Computed values

| compound | symmetry | case | method | remark | result |
|---|---|---|---|---|---|
| Ca$_{2}$AgIn | Pmma | (100) face, 10.5 Å thick film | DFT-HSE06 | - | computed energy band gap 0.00 eV |
| LaAu$_{4}$AgGa$_{2}$ | R$\bar{3}$m | - | DFT-PBEsol | doubtful | average DOS within approximately ±0.4 eV of the Fermi level 0.356 states/eV per atom |